Simulation summary

gaseous (CF3)2C=CH2, name: hexafluoroisobutene by G0W0@ωB97X-D3(BJ)//ωB97X-D3(BJ) -> binding energy of occupied level 7, counted from the highest, with levels of like energy grouped 16.5 eV, binding energy of occupied level 8, counted from the highest, with levels of like energy grouped 17.3 eV, binding energy of occupied level 9, counted from the highest, with levels of like energy grouped 17.3 eV, binding energy of occupied level 10, counted from the highest, with levels of like energy grouped 18.0 eV
gaseous WF4, name: tungsten tetrafluoride by G0W0@ωB97X-D3(BJ)//ωB97X-D3(BJ) (remark: not checked against measurements) -> binding energy of occupied level 7, counted from the highest, with levels of like energy grouped 18.4 eV, binding energy of occupied level 8, counted from the highest, with levels of like energy grouped 19.0 eV, binding energy of occupied level 9, counted from the highest, with levels of like energy grouped 36.8 eV, binding energy of occupied level 10, counted from the highest, with levels of like energy grouped 37.8 eV